PBEsol gives CuAgGaBO4 (space group I-4) an atomic volume of 10.3 Å3/atom.

HSE12 gives MgYAu2Cd2 (space group P-3m1) ((0001) plane strained biaxially by +0.5%) an atomic volume of 21.5 Å3/atom.

PBEsol gives TiGeO4 (space group Cmmm) an atomic volume of 9.9 Å3/atom.

r2SCAN+D3(BJ) predicts that Br3F (space group Cmc2_1) (pressurized to 2 GPa) has an atomic volume of 24.4 Å3/atom.

HSE06 gives RbIn2ClBr2 (space group I4/mmm) an atomic volume of 37.5 Å3/atom.

revTPSS predicts that VWRhPt (space group Pmmm) has an atomic volume of 14.1 Å3/atom.

PBEsol predicts that In2NiCu (space group P4/mmm) has an atomic volume of 15.6 Å3/atom.

HSE06 predicts that ordered In0.375Ga0.625P0.25As0.75 (space group R3m) (pressurized to 2 GPa) has an atomic volume of 23.6 Å3/atom.

r2SCAN gives MgHfZnGa (space group Pmmm) an atomic volume of 17.3 Å3/atom.

r2SCAN+rVV10 gives Ta5Mo3 (space group Im-3m) an atomic volume of 17.0 Å3/atom.

PBEsol predicts that Au2AgIn (space group C2/m) has an atomic volume of 17.8 Å3/atom.

PET-MAD-S 1.6 (machine-learned potential) gives Na2BeGeSeS3 (space group P1) an atomic volume of 21.5 Å3/atom.

optB88-vdW predicts that Ru2Ga3 (space group I4/mmm) has an atomic volume of 14.5 Å3/atom.

HISS predicts that Ca2Au2SeTeF2 (space group P4mm) has an atomic volume of 19.5 Å3/atom.

PBEsol predicts that VTaC (space group P2_1/m) has an atomic volume of 12.2 Å3/atom.

MS-PBEl gives CaCuO2 (space group P4/mmm) (+2% uniaxial strain along [100]) an atomic volume of 12.2 Å3/atom.

PBEsol gives FeCu2In4 (space group I4/mmm) (remark: not the ground state) an atomic volume of 17.7 Å3/atom.

r2SCAN+D3(BJ)-ATM gives YSnN2 (space group R-3m) an atomic volume of 14.5 Å3/atom.

LDA predicts that SrCaAlGa (space group F-43m) has an atomic volume of 25.5 Å3/atom.

PET-OMAD-S (machine-learned potential) predicts that Cu2HgIn2Se4S (space group Cm) has an atomic volume of 24.2 Å3/atom.

HISS predicts that ordered Be2Zr0.5Ti0.5 (space group Immm) ((001) plane strained biaxially by +1%) has an atomic volume of 12.5 Å3/atom.

GFN1-xTB (tight binding) predicts that GeSi5 (space group Imm2) has an atomic volume of 22.4 Å3/atom.

r2SCAN predicts that Ga5PAs4 (space group R3m) has an atomic volume of 22.2 Å3/atom.

PET-OMat-S (machine-learned potential) predicts that ordered Ga0.125Al0.875N (space group Cmmm) ((001) plane strained biaxially by +2%) has an atomic volume of 8.9 Å3/atom.

mBEEF predicts that GaCu3 (space group Pm-3m) has an atomic volume of 12.2 Å3/atom.

GFN1-xTB (tight binding) gives Ag2TeI4 (space group I4/m) ((100) plane strained biaxially by +0.8%) an atomic volume of 35.7 Å3/atom.

r2SCAN gives SiGe (space group P3m1) (+3% biaxial strain in the (0001) plane) an atomic volume of 22.4 Å3/atom.

PBEsol predicts that ordered Ba0.5Sr0.5Li2 (space group Immm) has an atomic volume of 34.4 Å3/atom.

SevenNet-l3i5 (machine-learned potential) predicts that TiCoSi (space group P4/nmm) has an atomic volume of 13.3 Å3/atom.

LDA gives NbRhAl2 (space group P4/mmm) an atomic volume of 14.4 Å3/atom.

SevenNet-l3i5 (machine-learned potential) gives Be3Zn3S2Se4 (space group Cm) an atomic volume of 19.4 Å3/atom.

r2SCAN predicts that AgCu2Al (space group P4/mmm) has an atomic volume of 13.6 Å3/atom.